| Formula | Functional | Remark | Result |
|---|---|---|---|
| the (21-31) twin boundary in hcp Ti | r²SCAN | this method missed its lab check; may depend on the cell's size | grain boundary formation energy 0.654 J/m2; area-normalized excess volume 0.03 Å |
| (30-31)[1-210] symmetric tilt grain boundary in hcp Hf | PBEsol | the same calculation in r2SCAN missed its lab check | σGB (grain boundary energy) 0.721 J/m2 |